ruthenium monoaluminide (Pm-3m, No. 221), V_Al–C complex by r²SCAN+rVV10 on rescaled r²SCAN geometries (remark: not checked against measurements; the lone vacancy reconstructs, with one Ru atom moved from its own site to a site of Al) → log10 of the vacancy-to-host-atom ratio at which half of the carbon is trapped at 100 °C -15.8, log10 of the vacancy-to-host-atom ratio at which half of the carbon is trapped at 400 °C -8.7, log10 of the vacancy-to-host-atom ratio at which half of the carbon is trapped at 800 °C -5.5
Ni3Si (Pm-3m), C trapped at a vacancy of Ni by r2SCAN (remark: not checked against measurements) → log10 of the vacancy-to-host-atom ratio at which half of the carbon is trapped at 100 °C -8.3, log10 of the vacancy-to-host-atom ratio at which half of the carbon is trapped at 400 °C -5.0, log10 of the vacancy-to-host-atom ratio at which half of the carbon is trapped at 800 °C -3.6
gold dialuminide (Fm-3m, No. 225), V_Al–C complex by RPBE on rescaled r²SCAN geometries (remark: not checked against measurements) → log10 of the vacancy-to-host-atom ratio at which half of the carbon is trapped at 100 °C -16.7, log10 of the vacancy-to-host-atom ratio at which half of the carbon is trapped at 400 °C -9.7, log10 of the vacancy-to-host-atom ratio at which half of the carbon is trapped at 800 °C -6.5
tantalum(III) nitride (P-6m2, No. 187), V_N–C complex by RPBE on rescaled r²SCAN geometries (remark: not checked against measurements) → log10 of the vacancy-to-host-atom ratio at which half of the carbon is trapped at 100 °C -117.4, log10 of the vacancy-to-host-atom ratio at which half of the carbon is trapped at 400 °C -64.8, log10 of the vacancy-to-host-atom ratio at which half of the carbon is trapped at 800 °C -40.4
ruthenium monosilicide (Pm-3m, No. 221), V_Si–C complex by PBEsol on rescaled r²SCAN geometries (remark: not checked against measurements) → log10 of the vacancy-to-host-atom ratio at which half of the carbon is trapped at 100 °C -14.1, log10 of the vacancy-to-host-atom ratio at which half of the carbon is trapped at 400 °C -8.1, log10 of the vacancy-to-host-atom ratio at which half of the carbon is trapped at 800 °C -5.3
RhAl (Pm-3m), C trapped at a vacancy of Rh by r2SCAN (remark: not checked against measurements) → log10 of the vacancy-to-host-atom ratio at which half of the carbon is trapped at 100 °C -18.6, log10 of the vacancy-to-host-atom ratio at which half of the carbon is trapped at 400 °C -10.6, log10 of the vacancy-to-host-atom ratio at which half of the carbon is trapped at 800 °C -6.9
titanium trialuminide (I4/mmm, No. 139), V_Al–C complex, lowest-energy Al site by PBEsol on rescaled r²SCAN geometries (remark: not checked against measurements) → log10 of the vacancy-to-host-atom ratio at which half of the carbon is trapped at 100 °C -7.4, log10 of the vacancy-to-host-atom ratio at which half of the carbon is trapped at 400 °C -4.5, log10 of the vacancy-to-host-atom ratio at which half of the carbon is trapped at 800 °C -3.2
NiAl (Pm-3m), C trapped at a vacancy of Ni by r2SCAN (remark: not checked against measurements) → log10 of the vacancy-to-host-atom ratio at which half of the carbon is trapped at 100 °C -6.8, log10 of the vacancy-to-host-atom ratio at which half of the carbon is trapped at 400 °C -4.0, log10 of the vacancy-to-host-atom ratio at which half of the carbon is trapped at 800 °C -2.7
TiSi (Pnma), C trapped at a vacancy of Ti by r2SCAN (remark: not checked against measurements) → log10 of the vacancy-to-host-atom ratio at which half of the carbon is trapped at 100 °C -6.7, log10 of the vacancy-to-host-atom ratio at which half of the carbon is trapped at 400 °C -3.7, log10 of the vacancy-to-host-atom ratio at which half of the carbon is trapped at 800 °C -2.4
vanadium metal (Im-3m, No. 229), vacancy-trapped carbon by r²SCAN+rVV10 on rescaled r²SCAN geometries (remark: not checked against measurements; run without spin, though r2SCAN would give the crystal moments) → log10 of the vacancy-to-host-atom ratio at which half of the carbon is trapped at 100 °C -6.0, log10 of the vacancy-to-host-atom ratio at which half of the carbon is trapped at 400 °C -3.8, log10 of the vacancy-to-host-atom ratio at which half of the carbon is trapped at 800 °C -2.7
CuAl2 (I4/mcm), C trapped at a vacancy of Cu by PBEsol on rescaled r²SCAN geometries (remark: not checked against measurements) → log10 of the vacancy-to-host-atom ratio at which half of the carbon is trapped at 100 °C -6.6, log10 of the vacancy-to-host-atom ratio at which half of the carbon is trapped at 400 °C -4.3, log10 of the vacancy-to-host-atom ratio at which half of the carbon is trapped at 800 °C -3.2